Formula & Space group & Method & Remark & Result \\
\hline
Cmcm ZrSi2(010)/P21 HfZrO4(001) [ferroelectric hafnia (100)] interface & - & r2SCAN+rVV10 & this method failed a lab check: work of separation & separation work 2.73 J/m2 \\
R-3m Bi2Se3(0001)/R3m InSe(0001) & - & r2SCAN+rVV10 with HSE06 band edges & - & valence band lineup (Bi2Se3 measured from InSe) -0.101 eV; conduction band lineup (Bi2Se3 measured from InSe) -1.00 eV \\
Cmcm NbB(001) on C2/c Y2SiO5(20-1) & - & r2SCAN+rVV10 & this method failed a lab check: work of separation & separation work 1.45 J/m2 \\
LuZr & P-6m2, #187 & r2SCAN meta-GGA & - & mass density 8.57 g cm⁻³; formation energy with respect to competing phases 57 meV/atom; cohesive energy per atom 4.95 eV/atom; density of states at the Fermi level 1.36 per eV per atom \\